rev-vdW-DF2//r²SCAN+rVV10 gives the reaction BuCCH → C6H9* + H* (by C-H scission; BuCCH = 1-hexyne) on clean (0001) surface of ruthenium (1.01 nm² supercell) (remark: not checked against measurements) a ΔE_rxn (separated reactants → adsorbed products) of -3.42 eV. optB88-vdW//r²SCAN+rVV10 predicts that the reaction [C4H9O3P]H* + MoOCl4 → [C4H9O3P]MoOCl3* + HCl at a full inhibitor layer of butylphosphonic acid (bound by BuPO3H2 + OH* → PC4H10O3* + H2O; 3.4 per nm²) on amorphous SiO₂ with 4.1 OH/nm² (1.45 nm² supercell) (remark: not checked against measurements; a chelated product may be lower; one patch of a glass that a learned potential made; the slab has a lower form) has a net reaction energy with reactants and products at infinite separation of -0.25 eV. r²SCAN+rVV10//rev-vdW-DF2 predicts that CH₃CH(a) → CH₃(a) + CH(a) on the molybdenum (110) surface (remark: not checked against measurements) has a reaction energy E_rxn, non-interacting separate adsorbates of -0.96 eV. rev-vdW-DF2 predicts that CH₂NCH₂* → CH₂NCH* + H* on Ir(111) (remark: not checked against measurements) has a reaction energy E_rxn, non-interacting separate adsorbates of -0.25 eV. optB88-vdW//r²SCAN+rVV10 gives the reaction SiH(NMe2)3 → Si(NMe2)3* + H* (SiH(NMe2)3 = tris(dimethylamino)silane) at a full inhibitor layer of butanethiol (bound by BuSH → C4H9* + S* + ½ H2; 2.7 per nm²), less one molecule per cell, on clean (110) surface of tungsten (1.48 nm² supercell) (remark: not checked against measurements; the inhibitors move aside, over an unknown barrier) a ΔE_rxn (separated reactants → adsorbed products) of -1.93 eV. RPBE//rev-vdW-DF2 predicts that amidine formation on Rh(111) via Me-amd(ad) + NH₃(ad) → HMe-amd(ad) + NH₂(ad) (HMe-amd: N,N'-dimethylacetamidine, Me-amd: N,N'-dimethylacetamidinate) (remark: not checked against measurements) has a reaction energy E_rxn, non-interacting separate adsorbates of 0.65 eV. optB88-vdW//rev-vdW-DF2 predicts that the reaction CHOH* → COH* + H* on Si-terminated hexagonal MoSi2(10-11) (remark: not checked against measurements) has a reaction energy E_rxn, non-interacting separate adsorbates of 0.09 eV.